Computed values

Ta$_2$MoSiC$_4$ (P3m1, trigonal); MACE-MPA-0 (machine-learned potential); average volume per atom: 12.8 Å³/atom
RbTlAg$_2$Te$_2$ (Pnnm, orthorhombic), ordering with P2/m symmetry, 75% of pairs unlike; PET-OMAD-S (machine-learned potential); average volume per atom: 30.9 Å³/atom
Au$_8$Zn$_2$Al (C2/m, monoclinic); DFT (PBEsol); average distance from the Al site to its 12 nearest neighbors: 2.848 Å
NiSi (Pmmn, orthorhombic), sheared by +2.4% between the [100] and [001] axes; DFT (r2SCAN); average nearest-neighbour interatomic distance: 2.333 Å; minimum first-shell coordination distance d$_{min}$ of Ni: 2.333 Å; largest Ni–ligand distance in the first coordination shell: 2.678 Å